Simulation summary

Compound, Space group, System, Method, Remark, Result
Hf2Zr2NbN5, C2, -, HSE06, -, density of states within about 0.4 eV of the Fermi energy 0.296 states/eV per atom
Cd2Zn2S3Se, Fmm2, "Cl substituting for S (site 2 of 2), 1 in 12", LDA, -, calculated maximum gap around the Fermi energy 0.839 eV; calculated gap between the highest occupied and lowest unoccupied levels 0.000 eV
(111)-oriented Ti6Sn2O surface, Fm-3m, t_film = 19.1 Å, BEEF-vdW, -, density of states within about 0.2 eV of the Fermi energy 1.316 states/eV per atom
YScGa, P4/nmm, "(100) surface, 8.5 Å film", HSE06, -, electron work function 2.80 eV
Sr3NbTi2O9, P-3m1, -, LDA, -, density of states within about 0.4 eV of the Fermi energy 0.188 states/eV per atom
SiO2, P1, "neutral Si vacancy (site 3 of 3), 48-atom cell, O-rich", r2SCAN, doubtful: two programs disagree under PBEsol, formation energy E_f 3.69 eV
(001)-oriented FeCo5Ga6 surface, Immm, t_film = 12.0 Å, PBEsol, -, E_surf 1.89 J/m2
Ta5Ti2C7, R-3m, -, PBEsol, -, density of states within about 0.4 eV of the Fermi energy 0.298 states/eV per atom; GH 217.1 GPa; Hill Young's modulus EH 530.9 GPa; elastic stiffness c11 597.0 GPa; elastic stiffness c12 167.9 GPa; elastic stiffness c13 196.5 GPa
In4Al4As5Sb3, Cm, "Si_Al (site 1 of 4), 25% Si substitution", HSE06, -, calculated gap between the highest occupied and lowest unoccupied levels 0.000 eV
Nb4Sn3, I4/mmm, "neutral V_Sn (14-fold site), 35-atom supercell", HISS, -, density of states within about 0.4 eV of the Fermi energy 0.478 states/eV per atom
Y2Pd3RhGe4, P-4m2, -, PBEsol, -, density of states within about 0.4 eV of the Fermi energy 0.480 states/eV per atom
Ti2Ru3Ga, P4/mmm, -, vdW-DF-C09, doubtful: it includes the strain energy of another functional's geometry, formation enthalpy -0.67 eV/atom
In3Sn, P4/mmm, "neutral V_Sn, 32-atom supercell", LDA, doubtful, density of states within about 0.4 eV of the Fermi energy 0.464 states/eV per atom
(10-10)-oriented Mg5Cu surface, P-62m, t_film = 9.2 Å, EAM (force field), -, E_surf 0.49 J/m2
KLi2Sb, -, "(010) film, about 14 Å thick (on the ordered crystal's own axes)", HSE06, -, calculated electronic band gap 1.60 eV
IrIn3, P42/mnm, "Ge_In (8-fold site), on 1 of 24 sublattice sites", r²SCAN+SOC, -, density of states within about 0.4 eV of the Fermi energy 0.319 states/eV per atom
(110)-oriented Hf4ZrCo5 surface, P4/mmm, t_film = 8.8 Å, HSE06, doubtful, electron work function 4.08 eV
RbK2P, Fm-3m, "Bi_P, on 1 of 8 sublattice sites", r²SCAN+D3(BJ), -, calculated maximum gap around the Fermi energy 1.524 eV; calculated gap between the highest occupied and lowest unoccupied levels 1.524 eV
MgLa2Al, P4/mmm, -, HSE06, -, density of states within about 0.4 eV of the Fermi energy 0.627 states/eV per atom
Sc4RuZnGa2, R-3m, "Au_Ru, on 1 of 4 sublattice sites", r²SCAN+D3(BJ)-ATM, -, density of states within about 0.4 eV of the Fermi energy 0.449 states/eV per atom
SrNiCu2, R3m, "neutral C_i, 32-atom simulation cell, with respect to the elemental phases", r2SCAN, -, formation energy E_f 1.57 eV
(10-10)-oriented Hf2AlB6 surface, P6/mmm, t_film = 4.6 Å, HSE06, -, density of states within about 0.2 eV of the Fermi energy 0.323 states/eV per atom
TiGe2, P6222, -, rVV10, doubtful: it includes the strain energy of another functional's geometry, formation enthalpy -0.28 eV/atom
HgZn3S4, P3m1, "(11-20) surface, 9.6 Å film", EV93, -, EA 3.51 eV
Sc2CoSiGe, C2/m, -, LDA, -, density of states within about 0.2 eV of the Fermi energy 0.648 states/eV per atom
Ba4Bi2O, P21/m, -, SOGGA, -, calculated maximum gap around the Fermi energy 0.388 eV; calculated gap between the highest occupied and lowest unoccupied levels 0.388 eV
(100)-oriented Pb4S3Se surface, Pmmn, t_film = 8.4 Å, WC, -, EA 3.22 eV
Ta5WC6, C2/m, "Si_C (next to 4 Ta and 2 W), on 1 of 18 sublattice sites", HSE06, doubtful: it includes the strain energy of another functional's geometry, substitution energy E_sub 3.34 eV
(100)-oriented NiHfAs2 surface, P4/nmm, t_film = 5.7 Å, r2SCAN, -, mean nearest-neighbour distance 2.497 angstrom; film thickness t from the outermost nuclear positions 4.416 angstrom; minimum atomic pair distance r_min 2.271 angstrom
SiP2, -, freestanding sheet, r²SCAN+D3(BJ), -, ionization potential (IP) 5.98 eV
(100)-oriented Ga5P2AsSb2 surface, Imm2, t_film = 8.1 Å, HISS, -, calculated Eg^dir 1.439 eV
(100)-oriented LaRh2Si2N surface, I4/mmm, t_film = 8.0 Å, r²SCAN+SOC, -, electron work function 3.97 eV